[ωB97M-V without VV10//ωB97X-D3(BJ)] gaseous WF2, name: tungsten difluoride (remark: not checked against measurements; a ground state's spin is unsure): isotropic static electronic polarizability = 7.38 Å^3
[RPBE//r²SCAN+rVV10] clean Ir(111) surface after uptake of 23.6 F atoms/nm², reaction 1/2 F2(g) → F(surface), A = 0.76 nm² per surface cell (remark: r2SCAN+rVV10 missed its lab check; a rebuilt layer, which a real surface needn't reach): mean reaction energy between zero coverage and this coverage = -1.83 eV, avg. reaction energy, initial coverage 15.7 nm⁻², final coverage as stated = -1.45 eV
[HSE] Au substitutional at the Pt site of freestanding single-layer 1T-PtSe₂ (remark: a hybrid suits the metal reservoir poorly; a lower bound, as the guest's own compounds aren't counted; not checked against measurements): formation energy of the neutral defect under Pt-rich conditions, with μ_Au referenced to fcc Au = 2.36 eV, formation energy of the neutral defect under Se-rich conditions, with μ_Au referenced to fcc Au = 0.81 eV
[LC-ωPBE-D3(BJ)/SMD//B3LYP-D4] oxidation of the Si–H bond in Si(OH)₃-H by H₂O₂ in aqueous solution, stepwise oxidative pathway, 1 M etchant, 3 added explicit waters (remark: this method missed its lab check): free energy of activation ΔG_act (25 °C, max. rise from reactants or any prior minimum) = 145.6 kJ/mol, common logarithm of the transition-state theory (TST) rate per bond per second in 1 molar etchant at 25 °C = -12.7
[harmonic transition-state theory on RPBE//rev-vdW-DF2] the reaction C2H5* → CH3CH* + H* on Si-terminated NiSi2(111): log10 k_fwd (s⁻¹) at 200 °C = -6.8, log10 k_fwd (s⁻¹) at 300 °C = -3.4, log10 k_fwd (s⁻¹) at 400 °C = -1.1, log10 of the site-normalized backward rate constant in s⁻¹ at unit coverages, 300 °C = 6.3
[HSE06 (relaxed in HSE06)] hydrogen interstitial (H_i) in a-In-Ga-Zn-O with In:Ga:Zn = 2:3:1, sample #3, 174 atoms (remark: a learned potential made the glass; not checked against measurements; the RPA puts such levels lower in energy): E_CBM − ε(+1/-1) for the lowest-energy site at each q (hydride only at q = -1) = -0.62 eV, (+1/-1) charge transition level below the conduction band minimum, between the most stable site of each charge state = -0.29 eV
[detailed balance with unit sticking on RPBE//rev-vdW-DF2] RuO₄/RuSi(110) (CsCl-type, Ru/Si-terminated) (remark: the same calculation in rev-vdW-DF2 missed its lab check on binding energies): log10(kd/s⁻¹) for desorption at 200 °C = -15.5, log10(kd/s⁻¹) for desorption at 300 °C = -9.8, log10(kd/s⁻¹) for desorption at 400 °C = -5.8
[B2GP-PLYP-D3(BJ)//ωB97X-D3(BJ)] gaseous BMe(OH)2, name: dihydroxy(methyl)borane (remark: not checked against measurements): ionization energy without geometry relaxation = 11.99 eV, IP_ad = 10.48 eV